theta-Al2O3, N interstitial migration, path: the lowest for long-range travel along one line, charge -1 by HSE06 (remark: not checked against measurements) => migration energy 1.15 eV, ΔVm (> 0 if the migration barrier rises under compression) -1.5 Å3, strain derivative of the migration barrier for biaxial strain in the (001) plane (tensile positive) 72 meV/%, slope of the hopping barrier versus tensile strain for uniaxial loading along [100] 53 meV/%
rutile GeO2 (space group No. 136), Sb interstitial migration, path: the lowest for long-range travel, charge +3 by r²SCAN (remark: not checked against measurements) => migration energy 2.81 eV
HfN (space group Fm-3m), Ca migration by the vacancy mechanism, on Hf's site, paired with a vacancy of Hf by PBEsol on r2SCAN geometries (remark: not checked against measurements; activation energies built on it missed their lab check) => migration barrier in all three dimensions 4.92 eV, energy of the highest solute–vacancy exchange transition state above the lowest-energy solute–vacancy pair 3.70 eV
diffusion of the interstitial N along the coincidence interface of tetragonal MoSi2(110) with N-terminated WC-type TaN(0001), 4:9 heterointerface supercell, azimuthal angle 0.1°, misfit strain of 2.8% and 2.5% accommodated in TaN by GGA-PBEsol (remark: the same calculation in r2SCAN missed its lab check; an idealized interface; some host atoms leave their sites in the lowest form) => Em along [-111] 1.81 eV, migration energy in the plane, orthogonal to [-111] 1.81 eV, lowest-direction migration energy relative to bulk 0.87 eV, migration barrier in the easiest direction minus the bulk's, plus the segregation energy -2.44 eV
AlN2Ti (space group No. 141), vacancy-assisted Bi migration, ordered alloy, substitutional on the N site, paired with a N vacancy by PBEsol on r2SCAN geometries (remark: not checked against measurements; activation energies built on it missed their lab check) => in-plane migration barrier, (001) plane 3.45 eV, upper bound on the migration barrier for three-dimensional diffusion 3.49 eV, energy of the highest solute–vacancy exchange transition state above the lowest-energy solute–vacancy pair 2.39 eV
diffusion of the pair of substitutional S and a vacancy on Ni sites in bulk fluorite NiSi2 by RPBE (remark: not checked against measurements; the defect's lowest form includes an antisite, and might come apart; a path might leave an antisite behind) => Em 2.17 eV
N3Nb4 (space group No. 139), vacancy-assisted Cd migration, on the Nb sublattice, in a pair with one Nb vacancy by RPBE on r2SCAN geometries (remark: not checked against measurements; activation energies built on it missed their lab check) => in-plane migration barrier, (001) plane 3.46 eV, upper bound on the migration barrier for three-dimensional diffusion 4.03 eV, energy of the highest solute–vacancy exchange transition state above the lowest-energy solute–vacancy pair 2.04 eV
diffusion of the interstitial N along the Σ11 (113)[1-10] symmetric tilt grain boundary in L12 Al3Sc by RPBE (remark: not checked against measurements) => Em along [1-10] 0.88 eV, Em along [33-2] 1.40 eV, lowest-direction migration energy relative to bulk -0.03 eV, migration barrier in the easiest direction minus the bulk's, plus the segregation energy -0.60 eV
Hf (space group P63/mmc), Be migration by the interstitial mechanism by PBEsol on r2SCAN geometries (remark: not checked against measurements; activation energies built on it missed their lab check) => Em along [001] 0.85 eV, migration barrier in all three dimensions 0.94 eV
AlRu (space group No. 221), migration of the Ru vacancy, self-diffusion by optB86b-vdW on r2SCAN geometries (remark: not checked against measurements; activation energies built on it missed their lab check) => migration barrier in all three dimensions 2.12 eV
cubic BAs (space group F-43m), Cl migration by the interstitial mechanism, path: the lowest for long-range travel, charge -1 by HSE06 (remark: not checked against measurements) => migration energy 1.70 eV, ΔVm (> 0 if the migration barrier rises under compression) -1.3 Å3, minimum ∂Em/∂ε_biax over orientations, (001) plane, tensile strain positive -29 meV/%, maximum ∂Em/∂ε_biax over orientations, (001) plane, tensile strain positive 112 meV/%, (∂Em/∂ε)_min over orientations, uniaxial stress along [110], tension positive -32 meV/%, max. dE_m/dε over orientations (uniaxial stress ∥ [110], tensile ε > 0) 142 meV/%
diffusion of the pair of substitutional As and a vacancy on Si sites along the (011) twin boundary in MnP-type NiSi by GGA-PBEsol (remark: not checked against measurements) => Em along [100] 1.38 eV, Em along [01-1] 1.38 eV, lowest-direction migration energy relative to bulk -0.20 eV, migration barrier in the easiest direction minus the bulk's, plus the segregation energy -0.47 eV
rutile SnO2 (space group P42/mnm), N migration by the interstitial mechanism, path: the lowest for long-range travel along one line, charge +1 by r²SCAN (remark: a change of spin could lower the barrier; not checked against measurements) => migration energy 1.32 eV
SiTi (space group No. 62), vacancy-assisted W migration, Ti-site substitution plus Ti vacancy, b < c < a cell convention by optB86b-vdW on r2SCAN geometries (remark: not checked against measurements; activation energies built on it missed their lab check) => Em along [010] 3.92 eV, upper bound on the migration barrier for three-dimensional diffusion 4.15 eV, energy of the highest solute–vacancy exchange transition state above the lowest-energy solute–vacancy pair 3.92 eV
AlOs (space group No. 221), vacancy-assisted Ag migration, on the Al sublattice, in a pair with one Al vacancy by RPBE on r2SCAN geometries (remark: not checked against measurements; an upper bound; activation energies built on it missed their lab check) => migration barrier in all three dimensions 2.95 eV, energy of the highest solute–vacancy exchange transition state above the lowest-energy solute–vacancy pair 0.77 eV
NW2 (space group No. 141), vanadium interstitial migration by PBEsol on r2SCAN geometries (remark: not checked against measurements; the host's order may not be its lowest) => Em along [010] 0.27 eV, migration barrier in all three dimensions 0.69 eV, solution energy at the highest saddle point, relative to bulk V 6.12 eV
AlCTa2 (space group No. 194), vacancy-assisted Rh migration, on the Al sublattice, in a pair with one Al vacancy by r²SCAN (remark: not checked against measurements; activation energies built on it missed their lab check) => in-plane migration barrier, (001) plane 0.83 eV, energy of the highest solute–vacancy exchange transition state above the lowest-energy solute–vacancy pair 0.83 eV
WC (space group P-6m2), Re migration by the interstitial mechanism by PBEsol on r2SCAN geometries (remark: not checked against measurements) => in-plane migration barrier, (001) plane 1.79 eV, upper bound on the migration barrier for three-dimensional diffusion 4.31 eV, solution energy at the highest saddle point, relative to bulk Re 13.17 eV
diffusion of the pair of substitutional As and a vacancy on Si sites along the (114)[1-10] symmetric tilt grain boundary in C11b WSi2 by GGA-PBEsol (remark: not checked against measurements) => Em along [1-10] 1.98 eV, Em along [22-1] 3.04 eV, lowest-direction migration energy relative to bulk 0.98 eV, migration barrier in the easiest direction minus the bulk's, plus the segregation energy -1.18 eV
diffusion of the interstitial H along the coincidence interface of Si-terminated CoSi2(111) with two sheets of graphene, coincidence lattice of 3:7 surface meshes, azimuthal rotation 10.9°, graphene strained by 0.1% and 0.1% by RPBE+D4 (remark: the same calculation in r2SCAN missed its lab check; an idealized interface) => Em along [-101] 0.70 eV, Em along [1-21] 0.70 eV, lowest-direction migration energy relative to bulk 0.36 eV, migration barrier in the easiest direction minus the bulk's, plus the segregation energy -0.89 eV
Si2Ti (space group No. 63), vacancy-assisted Fe migration, on the Ti site, paired with a V_Ti, axes a < c < b by RPBE on r2SCAN geometries (remark: not checked against measurements; an upper bound; activation energies built on it missed their lab check) => Em along [100] 3.66 eV, upper bound on Em for in-plane migration in (010) 4.07 eV, energy of the highest solute–vacancy exchange transition state above the lowest-energy solute–vacancy pair 2.60 eV
NNb (space group No. 187), Cr interstitial migration by PBEsol on r2SCAN geometries (remark: not checked against measurements) => migration barrier in all three dimensions 2.92 eV, solution energy at the highest saddle point, relative to bulk Cr 10.50 eV
N5Ta4 (space group No. 87), Ru interstitial migration by r²SCAN (remark: not checked against measurements; a lower path may be missing) => migration barrier in all three dimensions 4.05 eV, solution energy at the highest saddle point, relative to bulk Ru 7.63 eV
NNb2 (space group No. 162), vacancy-assisted Pt migration, on the Nb sublattice, in a pair with one Nb vacancy by PBEsol on r2SCAN geometries (remark: not checked against measurements; activation energies built on it missed their lab check) => in-plane migration barrier, (001) plane 3.06 eV, upper bound on the migration barrier for three-dimensional diffusion 3.14 eV, energy of the highest solute–vacancy exchange transition state above the lowest-energy solute–vacancy pair 0.91 eV
diffusion of the pair of substitutional Mn and a vacancy on Si sites in bulk tetragonal MoSi2 by RPBE (remark: the same calculation in r2SCAN missed its lab check) => Em 0.68 eV
HfSiO4 (space group I41/amd), Br migration by the interstitial mechanism, path: the lowest for long-range travel along one line, charge +1 by HSE06 (remark: not checked against measurements) => migration energy 0.22 eV
NTa2 (space group No. 162), vacancy-assisted vanadium migration, on the Ta sublattice, in a pair with one Ta vacancy by r²SCAN (remark: not checked against measurements; activation energies built on it missed their lab check) => in-plane migration barrier, (001) plane 3.55 eV, upper bound on the migration barrier for three-dimensional diffusion 3.89 eV, energy of the highest solute–vacancy exchange transition state above the lowest-energy solute–vacancy pair 2.84 eV
NbSi2 (space group No. 180), vanadium interstitial migration by PBEsol on r2SCAN geometries (remark: not checked against measurements) => migration barrier in all three dimensions 1.06 eV, solution energy at the highest saddle point, relative to bulk V 4.51 eV
HfC (space group Fm-3m), Na migration by the vacancy mechanism, on Hf's site, paired with a vacancy of Hf by PBEsol on r2SCAN geometries (remark: not checked against measurements; a lower path may be missing; activation energies built on it missed their lab check) => migration barrier in all three dimensions 5.88 eV, energy of the highest solute–vacancy exchange transition state above the lowest-energy solute–vacancy pair 4.73 eV
wurtzite ZnO (space group P63mc), S migration by the interstitial mechanism, path: the lowest for long-range travel, charge 0 by GGA-PBEsol (remark: not checked against measurements) => migration energy 0.64 eV
diffusion of the pair of substitutional Co and a vacancy on Al sites in bulk CsCl-type RhAl by RPBE (remark: not checked against measurements) => Em 2.38 eV
Ti2AlN (space group P63/mmc), Pd migration by the interstitial mechanism by RPBE on r2SCAN geometries (remark: not checked against measurements) => in-plane migration barrier, (001) plane 0.35 eV, upper bound on the migration barrier for three-dimensional diffusion 8.77 eV, solution energy at the highest saddle point, relative to bulk Pd 1.08 eV